First-principles data

p(2×1)-O/Mo(110) (0.5 ML, threefold hollow), surface O atom (bonded to 3 Mo, and to S of the adsorbate; 0.2 Å above the adsorbate-free surface's top heavy atom) beside reacted SF6 (split into F3S (on O) and 3 × F (on Mo)), coverage 0.89 per nm² by PBEsol ΔSCF on r²SCAN+rVV10 geometries (remark: its lab check passed, but had no case like this; other products may be lower) -> O 1s core-level binding energy relative to EF (calibrated against one experimental peak) 531.44 eV
amorphous In-Ga-O with In:Ga = 1:2, In atom (bonded to 5 O; 3.93 Å from the defect) at an O vacancy (charge +2; the missing O was bonded to 1 In and 2 Ga; nearest metals Ga at 2.1 Å, In at 2.1 Å, Ga at 2.2 Å, Ga at 2.6 Å and Ga at 3.4 Å) by HSE06 on r²SCAN geometries (remark: such values missed their lab check, which had only other elements; a learned potential made the glass; includes a lasting rearrangement of the glass) -> ¹¹⁵In NQCC (C_Q) -226 MHz
Ru (ruthenium) (P6₃/mmc), substitutional P solute on the Ru site at the (0001) growth fault (I1) by r2SCAN meta-GGA -> phosphorus Bader net charge at the nearest site to the fault plane -0.40 e, nearest-neighbour distance of P at the site closest to the fault plane 2.638 Å, Bader charge of P far from the fault -0.37 e, shortest bond length of P in the bulk-like region away from the fault 2.597 Å, relaxation volume far from the fault -1.3 Å^3
amorphous InGaZnO4, Ga atom (bonded to 4 O; 3.81 Å from the defect) at an O vacancy holding one H (charge -1; as H on metal; the missing O was bonded to 3 In and 1 Ga; nearest metals In at 1.6 Å, In at 1.8 Å, In at 2.2 Å, Zn at 3.5 Å and Ga at 3.6 Å) by r2SCAN meta-GGA (remark: such values missed their lab check; a learned potential made the glass; metals trap two of the electrons, and in HSE06 such forms are almost never as stable as charge +1; the sign means little, as η is near 1) -> gallium-71 quadrupolar coupling C_Q -14.9 MHz, ηQ 0.90
trimethylsilylated α-cristobalite SiO₂(101) (2.4 OSiMe3/nm², 2.4 OH/nm²), C atom (in a molecule with no bond to the surface; bonded to 3 H and C; 3.3 Å above the adsorbate-free surface's top heavy atom) of intact adsorbed acetylacetone (enol), coverage 0.61 per nm² by r²SCAN on r²SCAN+rVV10 geometries (remark: one of several forms of this termination; at best metastable, as a reacted form is lower) -> ground-state QTAIM charge of C 0.02 e, Q_Bader of C (final state, incl. core-hole charge) -1.13 e, gain in QTAIM electron population of the adsorbate due to the core hole (exaggerates the charge transfer) 0.05
gas-phase dissociative ionization e⁻ + Hdmamp → CH2NMe2⁺ + (CH3)2COH + 2 e⁻, parent molecule: 1-dimethylamino-2-methyl-2-propanol by ωB97M-V//ωB97X-D3(BJ) -> thermodynamic threshold energy at 0 K 8.74 eV
B-Ta2O5 (C2/c), interstitial B by DD-RSH-CAM (remark: a lower state may be missing; a further charge may be stable; this method missed its lab check) -> highest stable charge state 3 e, lowest thermodynamically stable charge state 1 e
CaSi2 (R-3m), 0.2 at.% excess Si by RPBE + dilute-defect thermodynamics (remark: the same calculation in r2SCAN missed its lab check on diffusion in compounds; a lower path may exist) -> effective activation energy for diffusion in the basal plane via the Ca antisite-vacancy pair at 300 °C (formation + migration) 6.46 eV, effective activation energy for diffusion in the basal plane via the Si antisite-vacancy pair at 300 °C (formation + migration) 1.02 eV
hydrogen transfer from adsorbed hfac to the Cu(111) surface to form CF₃C(O)CC(CF₃)O* + H*, hfac: hexafluoroacetylacetonate by harmonic transition-state theory on r²SCAN+rVV10//rev-vdW-DF2 (remark: the same calculation in rev-vdW-DF2 missed its lab check on barriers) -> log10 of the forward rate coefficient in s⁻¹ at 200 °C 1.8, log10 of the forward rate coefficient in s⁻¹ at 300 °C 3.6, log10 of the forward rate coefficient in s⁻¹ at 400 °C 4.9, log10 of the reverse rate constant in s⁻¹ at 300 °C, per site at unit coverages 5.3
pair of neutral Mo and Re atoms in vacuum, lowest electronic state found, spin-unrestricted by scalar-relativistic PBE0 (remark: unlike r2SCAN's) -> number of spin-up minus spin-down electrons with the atoms 0.8 Å apart 1
Sc3SnC (Pm-3m), r2SCAN structure by LAK -> vF (Fermi-surface average) 3.79 ×10⁵ m/s
aqueous SiH(NH₂)₂-NHSiH₃ + OH⁻ reaction (Si–N cleavage, cluster model of hydrogen-rich nitride or polysilazane), 3 further explicit waters, etchant at 1 mol/L, an alternative to the lowest path found, associative path by ωB97M-V/C-PCM//B3LYP-D4 (remark: this method missed its lab check; ωB97M-V's Si-N barriers are far below those from measured etch rates) -> Gibbs free energy barrier at 25 °C (largest rise from the reactants or any preceding minimum) 64.7 kJ/mol